Simulation summary

Task: estimate the LDA result for LaTi₂GaC [P4/mmm] (remark: doubtful: it includes the strain energy of another functional's geometry).
Answer: formation energy per atom -0.17 eV per atom

Q: What does PBEsol give for NaIrSSe [R3m]?
A: The c13 is 40.99 GPa, the c33 is 77.34 GPa, the c44 is 11.87 GPa, the Hill-averaged Poisson ratio is 0.333, the longitudinal wave velocity of the polycrystalline aggregate is 3.807 km/s and the polycrystalline shear wave velocity is 1.905 km/s.

Q: What does r2SCAN give for In₄AlP₄As [Imm2]?
A: The CBM effective mass is 0.09 m_e.

Task: estimate the PET-OMat-S+D3(BJ) (machine-learned potential) result for Al5AsSb4 [I-4] (at 0.5 GPa).
Answer: atomic volume 27.5 A^3/atom